Calculated properties

crystal & symmetry & method & bulk modulus [GPa] \\
\hline
Sc2In2YN5 (scandium indium yttrium nitride) & R3m & DFT-PBEsol & 189 \\
Sr2Mg2CdAgSn4 & C222 & DFT-PBEsol & 47 \\